{"compound": "gas-phase reaction Ir(MeCp)(cod) → Ir(cod) + MeCp", "system": "cod: 1,5-cyclooctadiene", "method": "a collision-limit estimate on r2SCAN-D4//PBE0-D3(BJ) with Lindemann falloff", "remark": "not checked against measurements", "upper-limit log10 k (k in s⁻¹) at 300 °C with 100 Pa of N2 as bath gas": -19.3}
{"compound": "reactant complex of the gas-phase abstraction Ru(EtCp)(dmpd) + OH → Ru(cyclo[C(CH2CH2)CHCHCHCH])(dmpd) + H2O", "system": "doublet; dmpd: 2,4-dimethylpentadienyl", "method": "r2SCAN-D4//ωB97X-D3(BJ)", "remark": "not checked against measurements", "enthalpy at 298 K with respect to the infinitely separated reactants [kJ mol⁻¹]": -146.5}
{"compound": "bare Ru(0001) versus amorphous Si2N2O with 1.7 NH2, 3.4 OH and 3.4 NH per nm²", "system": "initial uptake of tricarbonyl(trimethylenemethane)ruthenium after the inhibitor aniline (100 Pa; a full layer wherever it stays), precursor at 10 Pa", "method": "transition-state theory on rev-vdW-DF2//r2SCAN+rVV10 (no better than guessing on published processes)", "remark": "this method missed its lab check on sticking probabilities; first steps on ideal surfaces, not a film's selectivity; one patch of a glass that a learned potential made; the limits are for a further step that takes 1 s or no time; the slab has a lower form; this approach missed its lab check on selectivity; uptake on Ru(0001) may be too high", "lower limit of the common logarithm of the Ru(0001)-to-Si2N2O uptake-rate ratio at 150 °C": 10.3, "lower limit of the common logarithm of the Ru(0001)-to-Si2N2O uptake-rate ratio at 250 °C": 9.3, "lower limit of the common logarithm of the Ru(0001)-to-Si2N2O uptake-rate ratio at 350 °C": 8.5, "upper estimate of log10 of the uptake rate on Ru(0001) relative to Si2N2O at 150 °C": 15.0, "upper estimate of log10 of the uptake rate on Ru(0001) relative to Si2N2O at 250 °C": 14.7, "upper estimate of log10 of the uptake rate on Ru(0001) relative to Si2N2O at 350 °C": 13.0}
{"compound": "isolated neutral Be–Ba diatomic system", "system": "lowest electronic state found, spin-unrestricted", "method": "scalar-relativistic r2SCAN", "remark": "spin-contaminated, so the true ground state's may differ", "difference between the numbers of majority- and minority-spin electrons at 0.5 Å": 2, "difference between the numbers of majority- and minority-spin electrons at 1.5 Å": 2, "difference between the numbers of majority- and minority-spin electrons at 1.6 Å": 2}
{"compound": "Cl-terminated Ge(100)-(2×1), one Cl per dimer atom", "system": "etch step (*Ge)2(*GeCl)GeCl + H(g) → (*Ge)(*GeCl)GeHCl + *Ge• (H• breaking the Ge-Ge back bond), 1.28 nm² cell", "method": "RPBE//r2SCAN+rVV10", "remark": "not checked against measurements; its electronic state is in doubt", "E(product) − E(separated reactants) [eV]": -0.80}
{"compound": "the gas-phase dissociation SiH3(NiPr2) → SiH2(NiPr2) + H", "method": "r2SCAN-D4//ωB97X-D3(BJ)", "remark": "not checked against measurements", "bond cleavage energy at 0 K [eV]": 3.56}
{"compound": "amorphous indium zinc oxide with an atomic In:Zn ratio of 1:3", "system": "In atom (bonded to 5 O; to 6 O without the defect; 2.57 Å from the defect) at an O vacancy (charge +2; the missing O was bonded to 4 In; nearest metals In at 2.2 Å, In at 2.5 Å, In at 2.6 Å, In at 2.6 Å and Zn at 2.9 Å)", "method": "LAK on r2SCAN geometries", "remark": "such values missed their lab check, which had only other elements; a learned potential made the glass", "C_Q(¹¹⁵In) [MHz]": 363}
{"compound": "reaction Ru(tmm)* → Ru(CH2C(CH)CH2)* + H* on Ru(10-15)", "system": "tmm: trimethylenemethane", "method": "optB88-vdW//rev-vdW-DF2", "remark": "the same calculation in rev-vdW-DF2 missed its lab check", "forward barrier Ea,fwd, referenced to the adsorbed reactant [eV]": 0.75}
{"compound": "isolated neutral He–In diatomic system", "system": "lowest electronic state found, classical scattering by the repulsive part of the potential, by centre-of-mass energy", "method": "scalar-relativistic MP2", "remark": "not checked against measurements", "MTCS at 100 eV [Å²]": 1.74, "MTCS at 300 eV [Å²]": 0.852, "MTCS at 1000 eV [Å²]": 0.352, "MTCS at 3000 eV [Å²]": 0.129}
{"compound": "aq. reaction yielding H2O + SiF(OH)2(OP(O)(OH)2) from H3PO4 + SiF(OH)3", "system": "undissociated molecules at 1 mol/L in pure water, no explicit solvent", "method": "PBE0-D3(BJ)/SMD//B3LYP-D4", "remark": "checked against only a few measurements", "change in Gibbs energy on reaction at 25 °C [kJ mol⁻¹]": 13.1}
{"compound": "isolated slab with 8 metal-atom layers built from bulk ferroelectric Pca21 HfO2 in the (110) orientation", "system": "polar axis c, with 3 × (O added as a peroxide) on each face per 36 Å² cell", "method": "r2SCAN+rVV10", "remark": "not checked against measurements", "bond length averaged over cation layer 7 counting inward from the surface with the higher vacuum level E_vac [Å]": 2.130, "bond length averaged over cation layer 8 counting inward from the surface with the higher vacuum level E_vac [Å]": 2.104}
{"compound": "gas-phase reaction GeH3Me → GeH2Me + H", "method": "a collision-limit estimate on r2SCAN-D4//PBE0-D3(BJ)", "remark": "not checked against measurements", "common logarithm of an upper bound on the high-pressure-limit rate constant in s⁻¹ at 200 °C": -20.7, "common logarithm of an upper bound on the high-pressure-limit rate constant in s⁻¹ at 300 °C": -14.0, "common logarithm of an upper bound on the high-pressure-limit rate constant in s⁻¹ at 400 °C": -9.4}
{"compound": "a free-standing (100) film of 9 cation layers cut from anatase (I41/amd) TiO2", "system": "bare", "method": "r2SCAN+rVV10", "remark": "not checked against measurements; these methods wrongly put other TiO2 phases below rutile", "energy relative to bulk rutile (P42/mnm) [meV per cation]": 242.4, "total energy of the uncleaved crystal relative to that of bulk rutile (space group P42/mnm) [meV per cation]": -4.3}
{"compound": "electron-induced heterolytic cleavage of gas-phase LuS into the Lu cation and the S anion", "method": "PBE0-D3(BJ)//ωB97X-D3(BJ)", "remark": "not checked against measurements", "thermochemical threshold Eth(0 K) [eV]": 8.74}
{"compound": "Y-substituted InAs (F-43m, In-site dopant fraction 6.25%, dopant concentration 1.1×10²¹ cm⁻³)", "system": "periodic array of neutral dopants, at the undoped r2SCAN+rVV10 lattice, no spin-orbit coupling", "method": "r²SCAN", "remark": "not checked against measurements", "number of mobile carriers per dopant in the bands of the host": 0.00}
{"compound": "TiB2", "space_group": "P6/mmm", "system": "Mo migration by the interstitial mechanism", "method": "r²SCAN", "remark": "not checked against measurements; may not be converged with the cell's size", "solution energy at the highest saddle point, relative to bulk Mo [eV]": 13.81}
{"compound": "NH3* + Cl* -> NH2* + HCl* step on the Al-terminated Al3Ti(110) slab", "method": "harmonic transition-state theory on optB88-vdW//rev-vdW-DF2", "remark": "the same calculation in rev-vdW-DF2 missed its lab check on barriers", "log10 of the reverse reaction rate per site in s⁻¹ at unit coverages and 300 °C": 8.0}
{"compound": "a fault with a vector of about [0.44 -0.38 0.5], which began as the Al-rich antiphase boundary on (2 1 0) with displacement vector 1/2[1 -1 1] in CsCl-type OsAl", "method": "PBEsol", "remark": "not checked against measurements; it slid to another displacement vector as it relaxed", "APB formation energy per unit area, elemental Al as the reservoir [J/m²]": -0.313}
{"compound": "4H-SiC (P63mc) with Ge on 2.08% of the C sites (1.0×10²¹ cm⁻³)", "system": "periodic array of neutral dopants, site beside 4 Si (quasi-cubic), at the undoped r2SCAN lattice, site symmetry 3m, no spin-orbit coupling", "method": "TASK on r2SCAN geometries", "remark": "not checked against measurements; another form is close in energy, and other methods may prefer it", "change in energy with doping of the lowest level arising from valence band edge splitting [eV]": -0.306, "VBM spectral weight (lowest split component) [%]": 43, "valence band edge shift due to doping (second split component from the bottom) [eV]": 0.362, "spectral weight of the second-lowest sublevel of the split valence band edge [%]": 53}
{"compound": "amorphous In-Ga-Zn oxide (In:Ga:Zn = 3:1:2)", "system": "O atom (neighbours Ga at 1.82 Å (which has 4 O), Zn at 2.02 Å (4 O), In at 2.12 Å (5 O); 2.85 Å from the defect) at an O vacancy (charge +1; the missing O was bonded to 1 In, 1 Ga and 2 Zn; nearest metals Zn at 2.1 Å, Zn at 2.1 Å, In at 2.5 Å, Ga at 2.9 Å and Ga at 3.2 Å)", "method": "HSE06 on r2SCAN geometries", "remark": "a learned potential made the glass; it may ionize in a larger cell; this form is never the stable one in HSE06", "s-projected atomic spin population (PAW sphere) [electrons]": 0.005, "p component of the local spin magnetization in the PAW sphere [electrons]": 0.016}
{"compound": "tetragonal Ru2LaP2", "space_group": "I4/mmm", "system": "r2SCAN structure", "method": "HSE06 + Boltzmann transport with a constant relaxation time", "remark": "the same calculation in r2SCAN missed its lab check on Hall coefficients for a constant mean free path", "ordinary low-field Hall coefficient RH for B ∥ a at 295 K (negative for electrons) [×10⁻¹⁰ m³/C]": 2.31, "initial slope dρ_H/dB of the ordinary Hall resistivity at 295 K for B ∥ c (negative if electron-like) [×10⁻¹⁰ m³/C]": -4.70, "low-field ordinary Hall constant at 295 K, averaged over field directions (positive if hole-like) [×10⁻¹⁰ m³/C]": -0.024}
{"compound": "amorphous SiO2 with 4.1 OH per nm²", "system": "O atom (in a molecule with no bond to the surface; bonded to C; accepting 2 H bonds from O) of intact adsorbed HCOOH, coverage 0.69 per nm²", "method": "r2SCAN+rVV10", "remark": "one small patch, and a learned potential made the glass; the surface is metastable, as it has a lower form", "O-C bond distance [Å]": 1.22, "smallest hydrogen–acceptor separation in hydrogen bonds donated to this atom by oxygen [Å]": 1.72, "Δz above the uppermost heavy atom of the adsorbate-free surface [Å]": -0.2}
{"compound": "the aqueous reaction CH3C(O)OOH + GeH2(OH)(GeH3) → CH3COOH + GeH2(OH)(OGeH3)", "system": "undissociated molecules at 1 mol/L in pure water, no explicit solvent", "method": "ωB97M-V/SMD//B3LYP-D4", "remark": "checked against only a few measurements", "change in Gibbs energy on reaction at 25 °C [kJ mol⁻¹]": -374.1, "ΔE_rxn (electronic) [kJ mol⁻¹]": -379.8}
{"compound": "van der Waals bilayer of MoSSe in AbA BcB registry with the S sides of its two S-Mo-Se layers facing each other", "system": "sites lettered from the bottom, anions in capitals, doped by two symmetric gates, carriers at 300 K, atoms held fixed, steps are vacuum above minus below, each extrapolated to the plane midway between the outermost atoms", "method": "rev-vdW-DF2", "remark": "the same calculation in r2SCAN+rVV10 missed its lab check", "ΔV at ne = 3×10¹³ cm⁻² [mV]": -28.0}